crystal	symmetry	case	functional	result
Mg<sub>3</sub>ZrAu<sub>2</sub>	Pmc2<sub>1</sub>, #26	neutral missing magnesium atom (VMg) (next to 5 Au and 8 Mg), 24 atoms/cell	r2SCAN	N(E) within ~0.4 eV of E<sub>F</sub> 0.490 states/eV per atom
TiCo<sub>2</sub>Ni<sub>3</sub>Al<sub>4</sub>	P4mm, #99	zinc at the aluminum position (ZnAl) (site 2 of 4), doped with 5% zinc	r2SCAN	N(E) within ~0.4 eV of E<sub>F</sub> 0.530 states/eV per atom; electron spin polarization in an energy window around E<sub>F</sub> 10.38 %; net spin magnetic moment per cell 3.636 μ_B; highest spin magnetic moment among all atomic sites 0.487 μ_B
Y<sub>4</sub>ZrSi<sub>3</sub>	P-31m, #162	-	PBEsol	N(E) within ~0.4 eV of E<sub>F</sub> 0.781 states/eV per atom
Mg3Ir2ZnSi2	Cm	-	optPBE-vdW	N(E) within ~0.4 eV of E<sub>F</sub> 0.231 states/eV per atom